When a neutral Cu-on-Ni antisite defect (CuNi) (site 1 of 3) in CoNi3Cu2Al6 [Amm2, No. 38] (24-atom host supercell) is calculated with HSE06 (remark: doubtful), the net spin magnetic moment per cell is 2.429 Bohr magnetons and the highest spin magnetic moment among all atomic sites is 1.368 Bohr magnetons.

When Cu incorporated on the Cd sublattice (CuCd) in CdZnGeO4 [Cmcm, No. 63] (substitution level 1/4) is calculated with PBEsol, the net spin magnetic moment per cell is 1 Bohr magnetons and the highest spin magnetic moment among all atomic sites is 0.621 Bohr magnetons.

When Fe incorporated on the Pt sublattice (FePt) (next to 3 Ca, 3 In, 1 La and 4 Pt) in CaLaPt4In2 [P-6m2, No. 187] (substitution level 1/16) is calculated with r2SCAN+rVV10 (remark: doubtful), the net spin magnetic moment per cell is 2.299 Bohr magnetons.

We ran vdW-DF2 on Pb incorporated on the Sb sublattice (PbSb) in a sheet of CoSb2O3Br2 (12.5% Pb substitution) (remark: not the ground state) and found that its net spin magnetic moment per cell is 13 Bohr magnetons and its highest spin magnetic moment among all atomic sites is 2.586 Bohr magnetons.

We ran rVV10 on a neutral H interstitial in WMo2Se2Te4 [P-6m2] (36-atom cell) (remark: doubtful) and found that its net spin magnetic moment per cell is 0.183 Bohr magnetons and its highest spin magnetic moment among all atomic sites is 0.064 Bohr magnetons.

When the neutral Ca vacancy (VCa) in CaPdO3 [Cmcm, No. 63] (30-atom host supercell) is calculated with optB86b-vdW, the net spin magnetic moment per cell is 2 Bohr magnetons and the highest spin magnetic moment among all atomic sites is 0.242 Bohr magnetons.

When a neutral O vacancy (4-fold site) in Mg2V2O7 [C2/m] (33-atom cell) is calculated with SOGGA, the net spin magnetic moment per cell is 2 Bohr magnetons and the highest spin magnetic moment among all atomic sites is 0.753 Bohr magnetons.

When Cu incorporated on the Ti sublattice (CuTi) in BeTi [Pm-3m, No. 221] (substitution level 1/32) is calculated with PBEsol (remark: doubtful), the net spin magnetic moment per cell is 0.374 Bohr magnetons and the highest spin magnetic moment among all atomic sites is 0.025 Bohr magnetons.